First-principles data

[r2SCAN meta-GGA] rhombohedral Fe₄Co₃ (R-3m, No. 166): unscreened Drude ħω_p = 6.70 eV, minimum unscreened plasma energy over polarizations = 6.52 eV, lowest plasmon energy ħω_pl = 8.90 eV, solar absorptivity of the opaque material = 37 %, fraction of daylight transmitted by a 10-nm-thick film = 25 %, width of the hyperbolic frequency range = 0.00 eV
[r2SCAN meta-GGA] Y3Rh2Sn7 (Cmmm): unscreened Drude ħω_p = 3.90 eV, minimum unscreened plasma energy over polarizations = 2.49 eV, lowest plasmon energy ħω_pl = 14.01 eV, solar absorptivity of the opaque material = 41 %, fraction of daylight transmitted by a 10-nm-thick film = 20 %, width of the hyperbolic frequency range = 0.00 eV
[r2SCAN meta-GGA] hexagonal Ti₃CuAl₃Ge₂ (P-62m, No. 189): unscreened Drude ħω_p = 1.22 eV, minimum unscreened plasma energy over polarizations = 1.15 eV, lowest plasmon energy ħω_pl = 17.51 eV, solar absorptivity of the opaque material = 46 %, fraction of daylight transmitted by a 10-nm-thick film = 24 %, width of the hyperbolic frequency range = 0.00 eV
[r2SCAN meta-GGA] tetragonal Sr₂Rh₃PtSn₄ (P-4m2, No. 115): unscreened Drude ħω_p = 4.05 eV, minimum unscreened plasma energy over polarizations = 2.53 eV, lowest plasmon energy ħω_pl = 11.82 eV, plasmonic figure of merit −ε′/ε″ at 633 nm = 0.62, solar absorptivity of the opaque material = 36 %, fraction of daylight transmitted by a 10-nm-thick film = 42 %
[r2SCAN meta-GGA] monoclinic Cu₂RhSe₄ (P2/m, No. 10): unscreened Drude ħω_p = 2.79 eV, minimum unscreened plasma energy over polarizations = 2.39 eV, lowest plasmon energy ħω_pl = 19.51 eV, solar absorptivity of the opaque material = 57 %, fraction of daylight transmitted by a 10-nm-thick film = 30 %, width of the hyperbolic frequency range = 0.00 eV
[r2SCAN meta-GGA] tetragonal CaCu₉Ge₄ (I4/mcm, No. 140): unscreened Drude ħω_p = 3.46 eV, minimum unscreened plasma energy over polarizations = 3.32 eV, lowest plasmon energy ħω_pl = 15.69 eV, plasmonic figure of merit −ε′/ε″ at 633 nm = 0.30, solar absorptivity of the opaque material = 37 %, fraction of daylight transmitted by a 10-nm-thick film = 19 %
[r2SCAN meta-GGA] orthorhombic CaPd₂Ag₁₀ (Fmmm, No. 69): unscreened Drude ħω_p = 5.74 eV, minimum unscreened plasma energy over polarizations = 5.64 eV, lowest plasmon energy ħω_pl = 7.18 eV, plasmonic figure of merit −ε′/ε″ at 633 nm = 1.5, solar absorptivity of the opaque material = 25 %, fraction of daylight transmitted by a 10-nm-thick film = 45 %
[r2SCAN meta-GGA] LaAlGe2 (Cmcm): unscreened Drude ħω_p = 5.33 eV, minimum unscreened plasma energy over polarizations = 2.72 eV, lowest plasmon energy ħω_pl = 13.92 eV, plasmonic figure of merit −ε′/ε″ at 633 nm = 0.00, solar absorptivity of the opaque material = 38 %, fraction of daylight transmitted by a 10-nm-thick film = 20 %